crystal & case & method & remark & result \\
\hline
non-crystalline In-Zn oxide of metal composition In:Zn = 1:2 & 84 O atoms, defect-free, quenched sample 7 & r²SCAN with semicore states & such values missed their lab check; a learned potential made the glass & avg. ¹⁷O QCC magnitude (C_Q, all sites) 2.46 MHz; mean absolute value of C_Q (e²qQ/h) for ¹⁷O at the 7 sites bound to 3 metal centres 4.13 MHz; mean absolute value of C_Q (e²qQ/h) for ¹⁷O at the 70 sites bound to 4 metal centres 2.33 MHz; mean absolute value of C_Q (e²qQ/h) for ¹⁷O at the 7 sites bound to 5 metal centres 2.09 MHz \\
the aqueous cleavage of the Si-Ge bond of Si(GeH3)(OH)2-GeH3 (a cluster model of SiGe) by OH⁻ & 6 further explicit waters, etchant at 1 mol/L, associative path & LC-ωPBE-D3(BJ)/SMD//B3LYP-D4 & this method missed its lab check & G_rel of the reactant complex (RC) at 25 °C, with the infinitely separated reactants set to zero -21.3 kJ/mol; Gibbs free energy of the first transition state (Si-O bond formation and H transfer) relative to the separated reactants at 25 °C 35.4 kJ/mol; free energy of intermediate 1 (adduct) at 25 °C with respect to the separated reactants 13.7 kJ/mol; ΔG(isolated reactants → transition state 2) for cleavage of the Si–Ge bond at 25 °C 19.1 kJ/mol; relative free energy of the bond-cleaved second intermediate bearing a new group on its center (25 °C, sum of isolated reactants set to zero) -17.6 kJ/mol; relative Gibbs energy of the third transition state (hydrogen transfer, 25 °C, separated reactants = 0) -13.8 kJ/mol \\